Computed values

| Compound | Space group | System | Method | Remark | Formation energy with Fermi level at valence band top (charge -2) [eV] | Formation energy with Fermi level in mid gap [eV] |
|---|---|---|---|---|---|---|
| Pb$_2$ZrTiO$_6$ (lead zirconium titanium oxide) | R3m | arsenic interstitial, dopant-favourable growth limit, μ_As − μ_As(elemental) = -0.07 eV | r2SCAN with HSE06 band edges | a lower state may be missing; not checked against measurements | 10.75 | 3.28 |